alpha-quartz SiO2 in P3_221, Mg_Si–S_O pair, charge -1, spin 1/2, about C1 symmetry, nucleus: Mg with 3 O at 1.83 to 1.89 Å and 1 S at 2.53 Å, part of the defect, 2.53 Å from the atom with the most spin by DD-PBE0 on HSE06 geometries => ²⁵Mg NQCC 27.4 MHz, site spin magnetisation (Voronoi-cell integration) -0.003 electrons
m-HfO2, F_O–La_Hf pair, charge -1, spin 1/2, on the O site with 3 Hf at a mean 2.08 Å, about C1 symmetry, nucleus: Hf with 7 O at 2.07 to 2.25 Å, 3.17 Å from the atom with the most spin by HSE06 (remark: hardly checked against measurements for such a metal; this charge is never the stable one; the orbital term is left out, and may be large; the isotropic part lacks core polarization) => ¹⁷⁷Hf HFC principal value Aii (lowest in magnitude) -6.63 MHz, ¹⁷⁷Hf principal hyperfine coupling constant (middle by magnitude) -24.5 MHz, ¹⁷⁷Hf HFC principal value Aii (greatest in magnitude) -27.3 MHz
formation of Ru(CO)3* and CH2CHCHCH2* from Ru(CH2CHCHCH2)(CO)3* on ruthenium (0001) precovered with CO at an areal density of 7.5 × 10¹⁴ cm⁻², A = 1.59 nm² by RPBE//rev-vdW-DF2 (remark: the saddle has no imaginary mode on a rigid slab; the reactant is unbound in this method, so this means little) => activation energy (Ea) relative to the adsorbed reactant state 1.85 eV
fluorine-passivated α-Al2O3(0001) with 10.2 fluorine atoms per nm², ligand transfer F* + Ga(NMe2)3 → NMe2* + GaF(NMe2)2, which hands NMe2 to a top Al atom (originally bonded to 2 O and 2 F), cell area 1.37 nm² by rev-vdW-DF2//r2SCAN+rVV10 (remark: not checked against measurements; the starting site has a lower form) => adsorption energy E_ads prior to reaction, with negative values for exothermic adsorption -1.91 eV, energy of the separated products relative to the separated reactants 0.06 eV, energy of the adsorbed products relative to the separated reactants, before desorption -1.52 eV, desorption energy of the gaseous reaction product 1.58 eV